Compound; Symmetry; Functional; Electronic permittivity in PBEsol
NiSi3P4; I-42m, #121; PBEsol, on the structure from r²SCAN; 18.68